First-principles data

Crystal	Symmetry	System	Method	Result
RbHgBr3	C2/m	(001) surface, 5.1 Å film	HSE06 hybrid DFT	mean distance to the nearest neighbour 2.771 Å; distance between the film's outermost nuclei 3.232 Å; shortest distance between two atoms 2.553 Å
(11-20)-oriented ordered InP0.75As0.25 surface	P3m1	4.2 Å thick	HSE06 hybrid DFT	mean distance to the nearest neighbour 2.498 Å; distance between the film's outermost nuclei 2.799 Å; shortest distance between two atoms 2.483 Å
Zr4Ag	I4/m	(101) surface, 10.7 Å film	DFT (PBEsol)	mean distance to the nearest neighbour 2.897 Å; distance between the film's outermost nuclei 9.431 Å; shortest distance between two atoms 2.804 Å
Ti2Co3Si	P63/mmc	(10-10) surface, 12.4 Å film	r2SCAN meta-GGA	mean distance to the nearest neighbour 2.402 Å; distance between the film's outermost nuclei 11.20 Å; shortest distance between two atoms 2.268 Å
(11-20)-oriented TaZr2C2N surface	P3m1	8.1 Å thick	r2SCAN meta-GGA	mean distance to the nearest neighbour 2.160 Å; distance between the film's outermost nuclei 6.504 Å; shortest distance between two atoms 2.026 Å
(101)-oriented SnNi2Hf2 surface	P4_2/mnm	9.7 Å thick	r2SCAN meta-GGA	mean distance to the nearest neighbour 2.557 Å; distance between the film's outermost nuclei 7.965 Å; shortest distance between two atoms 2.479 Å
(110)-oriented Cu4Pt5W surface	P4/mmm	3.9 Å thick	r2SCAN meta-GGA	mean distance to the nearest neighbour 2.581 Å; distance between the film's outermost nuclei 2.092 Å; shortest distance between two atoms 2.552 Å
(110)-oriented B1 neptunium monotelluride surface	-	10.8 Å thick	DFT (PBEsol)	mean distance to the nearest neighbour 3.016 Å; distance between the film's outermost nuclei 9.004 Å; shortest distance between two atoms 2.960 Å
(100)-oriented AlAuTa2 surface	I4/mmm	3.9 Å thick	r2SCAN meta-GGA	mean distance to the nearest neighbour 2.672 Å; distance between the film's outermost nuclei 1.922 Å; shortest distance between two atoms 2.658 Å
Hf4Ru3Ir	-	(100) film, about 11 Å thick ({110} on the underlying cubic axes), with Co for the outermost Ru	DFT (PBEsol)	mean distance to the nearest neighbour 2.677 Å; height between the outermost atoms 9.163 Å; distance from a replaced site to the nearest atom of the rest of the film 2.498 Å
In2Te	C2/m	(001) surface, 6.2 Å film	DFT (PBEsol)	mean distance to the nearest neighbour 2.987 Å; distance between the film's outermost nuclei 3.281 Å; shortest distance between two atoms 2.943 Å
TiTaO4	-	(010) film, about 11 Å thick (on the ordered crystal's own axes), with Se for the outermost O	DFT (PBEsol)	mean distance to the nearest neighbour 2.001 Å; height between the outermost atoms 11.72 Å; distance from a replaced site to the nearest atom of the rest of the film 2.368 Å
(100)-oriented RhInO3 perovskite surface	-	8.1 Å thick	HSE06 hybrid DFT	mean distance to the nearest neighbour 2.004 Å; distance between the film's outermost nuclei 7.123 Å; shortest distance between two atoms 1.901 Å
AgInS2 (silver indium disulfide)	Pmn2_1	(100) slab, 8.2 Å thick	r2SCAN meta-GGA	mean distance to the nearest neighbour 2.431 Å; distance between the film's outermost nuclei 7.157 Å; shortest distance between two atoms 2.357 Å
(100)-oriented Ag4Mg2Sr surface	I4/mmm	3.6 Å thick	r2SCAN meta-GGA	mean distance to the nearest neighbour 2.844 Å; distance between the film's outermost nuclei 2.715 Å; shortest distance between two atoms 2.715 Å
(100)-oriented ordered In0.2Al0.8P0.2Sb0.8 surface	I-4	9.6 Å thick	r2SCAN meta-GGA	mean distance to the nearest neighbour 2.592 Å; distance between the film's outermost nuclei 8.825 Å; shortest distance between two atoms 2.397 Å
BaSiF6 (barium fluosilicate)	Fm-3m	(110) slab, 12.1 Å thick	HSE06 hybrid DFT	mean distance to the nearest neighbour 1.791 Å; distance between the film's outermost nuclei 11.38 Å; shortest distance between two atoms 1.626 Å
(001)-oriented Ag6Au2Mn surface	C2/m	12.1 Å thick	DFT (PBEsol)	mean distance to the nearest neighbour 2.790 Å; distance between the film's outermost nuclei 10.02 Å; shortest distance between two atoms 2.737 Å
(110)-oriented Al2NiNb surface	P4/mmm	8.0 Å thick	r2SCAN meta-GGA	mean distance to the nearest neighbour 2.510 Å; distance between the film's outermost nuclei 6.177 Å; shortest distance between two atoms 2.382 Å
ZnPt2Rh	-	(100)-cut slab, t_film ≈ 8 Å, surface ∥ parent {110}_tet, Ir replacing the outermost Pt	DFT (PBEsol)	mean distance to the nearest neighbour 2.628 Å; height between the outermost atoms 5.913 Å; distance from a replaced site to the nearest atom of the rest of the film 2.616 Å
(100)-oriented RuCoYGe2 surface	I-4m2	10.1 Å thick	DFT (PBEsol)	mean distance to the nearest neighbour 2.477 Å; distance between the film's outermost nuclei 8.436 Å; shortest distance between two atoms 2.291 Å
(11-20)-oriented Al7Ag surface	R-3m	5.7 Å thick	r2SCAN meta-GGA	mean distance to the nearest neighbour 2.739 Å; distance between the film's outermost nuclei 4.261 Å; shortest distance between two atoms 2.681 Å
TiO2 (titanium(IV) oxide)	-	(001)-cut slab, approximately 7 Å thick, with Hf on the outermost Ti sites	DFT (PBEsol)	mean distance to the nearest neighbour 1.913 Å; height between the outermost atoms 6.064 Å; distance from a replaced site to the nearest atom of the rest of the film 1.915 Å
(001)-oriented Ni7Zr2 surface	C2/m	6.0 Å thick	r2SCAN meta-GGA	mean distance to the nearest neighbour 2.455 Å; distance between the film's outermost nuclei 4.013 Å; shortest distance between two atoms 2.325 Å
(001)-oriented TiCeGe surface	P4/nmm	15.5 Å thick	DFT (PBEsol)	mean distance to the nearest neighbour 2.780 Å; distance between the film's outermost nuclei 13.05 Å; shortest distance between two atoms 2.677 Å
(001)-oriented ZnIrLa surface	Pnma	12.3 Å thick	r2SCAN meta-GGA	mean distance to the nearest neighbour 2.681 Å; distance between the film's outermost nuclei 11.27 Å; shortest distance between two atoms 2.583 Å
(110)-oriented W2VGe3Si3 surface	I4mm	6.8 Å thick	r2SCAN meta-GGA	mean distance to the nearest neighbour 2.529 Å; distance between the film's outermost nuclei 4.938 Å; shortest distance between two atoms 2.458 Å
K2HgSnSe4	I-42m	(100) surface, 12.0 Å film	HSE06 hybrid DFT	mean distance to the nearest neighbour 2.779 Å; distance between the film's outermost nuclei 10.99 Å; shortest distance between two atoms 2.543 Å
(001)-oriented BiPdAs surface	P2_13	12.7 Å thick	r2SCAN meta-GGA	mean distance to the nearest neighbour 2.561 Å; distance between the film's outermost nuclei 11.02 Å; shortest distance between two atoms 2.419 Å
(0001)-oriented CuAg4S2 surface	R-3m	14.2 Å thick	r2SCAN meta-GGA	mean distance to the nearest neighbour 2.488 Å; distance between the film's outermost nuclei 11.75 Å; shortest distance between two atoms 2.243 Å
(100)-oriented AuCuCs2Cl2Br4 surface	I4/mmm	3.7 Å thick	HSE06 hybrid DFT	mean distance to the nearest neighbour 2.598 Å; distance between the film's outermost nuclei 3.460 Å; shortest distance between two atoms 2.101 Å
(010)-oriented TiNiSi-type PtTiGe surface	-	5.8 Å thick	r2SCAN meta-GGA	mean distance to the nearest neighbour 2.507 Å; distance between the film's outermost nuclei 4.451 Å; shortest distance between two atoms 2.385 Å